Computed values

* trigonal Cd2 Mg3 Se6 Zn1 [P3m1]: HISS theoretical band-gap energy 2.51 eV